Calculated properties

OH-terminated a-InGaZnO4, reconstructed, with 3.4 Br/nm² substituted for OH, recoil ejection of Zn from the surface, kick along the outward normal to Zn, 3 Zn-O and 1 Zn-Br bonds to the surface, 1.80 Å below the highest atom, 1.16 nm² cell at 0 K, one trajectory at 13.34 eV recoil / r²SCAN molecular dynamics (remark: a learned potential made the glass) / kinetic energy of the Zn along the normal (at 73.02 fs) 3.77 eV / kinetic energy of the Zn along the normal (at 89.52 fs) 2.63 eV / kinetic energy of the Zn along the normal (at 109.02 fs) 1.65 eV / kinetic energy of the Zn along the normal (at 136.02 fs) 0.77 eV / kinetic energy of the Zn along the normal (at 175.02 fs) 0.39 eV / kinetic energy of the Zn along the normal (at 235.02 fs) 0.16 eV